First-principles data

Within r²SCAN, Ir5 Pd1 S8 (F$\bar{4}$3m) is found to have an elastic stiffness C11 of 185 GPa, an elastic stiffness C12 of 134 GPa and an elastic stiffness C44 of 36.4 GPa.

Pd3Sn2Sb (Cmcm) was studied in r²SCAN, where its distance between the nearest palladium and antimony atoms equals 2.70 Å and its distance between the nearest palladium and tin atoms equals 2.73 Å.

Na3 Pa2 Te6 Zr1 (C2/m) was studied in r²SCAN+rVV10, where its Pa spin moment magnitude (with SOC) equals 1.27 Bohr magnetons and its Zr spin moment magnitude (with SOC) equals 0.85 Bohr magnetons.

Tc8N (P-3m1) was studied in r²SCAN, where its 4d-projected local density of states at the Fermi level per eV per technetium atom equals 0.75 and its 2p-projected local density of states at the Fermi level per eV per nitrogen atom equals 0.13.

Within r²SCAN, In1 Mg5 Ni6 (Cmmm) is found to have a distance between the nearest magnesium and nickel atoms of 2.61 Å and a distance between the nearest nickel and indium atoms of 2.64 Å.

Within r²SCAN, Cs2 Ir1 K2 O6 (C2/m) is found to have an E(VB) − E(VB−1) in the spin channel of the valence-band maximum of 0.38 eV.

Ga1 Mg2 (Pnma) was studied in r²SCAN, where its real part of the dielectric constant at a wavelength of 633 nm equals -24 and its Im(ε) at 633 nm equals 44.

Cr2 Mn1 Mo1 O8 (Cmmm) was studied in r²SCAN+U, where its d(log moment)/d(log volume) equals 0.65 and its K equals 229 GPa.

Pt2 Si2 Y1 (P4/nmm) was studied in r²SCAN, where its imaginary part of the interband dielectric function at 3 eV equals 10 and its imaginary part of the interband dielectric function at 5 eV equals 8.4.

Hf4Sn2CN (P-3m1) was studied in r²SCAN, where its C 2p orbital occupancy per atom equals 3.3, its occupied C 2p band centre relative to E$_{F}$ equals -3.94 eV, its N 2p orbital occupancy per atom equals 4.0 and its occupied N 2p band centre relative to E$_{F}$ equals -6.07 eV.

Ir1 Ni3 Sb8 (P2/m) was studied in r²SCAN, where its elastic stiffness C44 equals 41.8 GPa, its elastic stiffness C55 equals 77.6 GPa, its elastic stiffness C66 equals 66.7 GPa, its elastic stiffness C15 equals -0.4 GPa, its elastic stiffness C25 equals 0.8 GPa and its elastic stiffness C35 equals -0.3 GPa.

Within r²SCAN, Al4 Ca1 La1 Rh2 (Amm2) is found to have an average QTAIM charge of Ca of 1.36 e, an average QTAIM charge of La of 1.35 e, an average QTAIM charge of Rh of -3.39 e and an average QTAIM charge of Al of 1.02 e.

Br1 Ca4 P1 S2 (P2/m) was studied in HSE, where its computed smallest direct gap equals 1.52 eV and its computed band gap with SOC equals 1.52 eV.

Within r²SCAN, Ag4 La1 Mg2 Sc1 (R$\bar{3}$m) is found to have a V/N of 21.5 Å³ per atom.

Within r²SCAN, ordered Hf$_{0.625}$Zr$_{0.375}$ (Pmm2) is found to have a density of states at the Fermi energy of 0.68 per eV per atom.

Cr1 Mo1 Ni2 (P4/mmm) was studied in r²SCAN, where its local magnetic moment on Mo equals -0.69 Bohr magnetons, its local magnetic moment on Cr equals 2.09 Bohr magnetons and its local magnetic moment on Ni equals 0.15 Bohr magnetons.